Y2Ni2Ir5 (R-3m) by r²SCAN => ħω_p (intraband, unscreened) 3.01 eV, smallest principal Drude plasma energy ħω_p 2.35 eV, energy of the lowest plasmon mode 14.75 eV, localised surface plasmon Q factor (−ε1/ε2) for 633 nm light 0.29, solar energy absorption of an opaque layer 33 %, daylight transmittance of a 10 nm film 16 %
SrRhAlSi2 (I-4m2) by r²SCAN => ħω_p (intraband, unscreened) 3.86 eV, smallest principal Drude plasma energy ħω_p 2.82 eV, energy of the lowest plasmon mode 15.58 eV, solar energy absorption of an opaque layer 49 %, daylight transmittance of a 10 nm film 27 %, spectral extent of optical hyperbolicity 0.00 eV
CaYMg2 (P4/mmm) by r²SCAN => ħω_p (intraband, unscreened) 4.16 eV, smallest principal Drude plasma energy ħω_p 3.71 eV, energy of the lowest plasmon mode 10.67 eV, localised surface plasmon Q factor (−ε1/ε2) for 633 nm light 0.32, solar energy absorption of an opaque layer 40 %, daylight transmittance of a 10 nm film 37 %
CaLaRh2Al4 (Amm2) by r²SCAN => ħω_p (intraband, unscreened) 3.74 eV, smallest principal Drude plasma energy ħω_p 3.21 eV, energy of the lowest plasmon mode 14.12 eV, localised surface plasmon Q factor (−ε1/ε2) for 633 nm light 0.27, solar energy absorption of an opaque layer 41 %, daylight transmittance of a 10 nm film 36 %